DFT results

We ran DFT (PBEsol) on ordered Sn0.25Si0.75 [P-4m2] and found that its length of lattice vector a is 4.024 Å, its unit cell dimension c is 5.737 Å, its density is 3.627 g cm⁻³ and its mean nearest-neighbour distance is 2.432 Å.
We ran DFT (PBE) on ZrZnP [P-62m] (uniaxial [0001] strain of +2.4%) and found that its length of lattice vector a is 6.687 Å, its unit cell dimension c is 3.792 Å, its density is 6.364 g cm⁻³, its mean nearest-neighbour distance is 2.540 Å, its shortest Zn–neighbor distance in the first coordination shell is 2.509 Å and its largest Zn–ligand distance in the first coordination shell is 2.574 Å.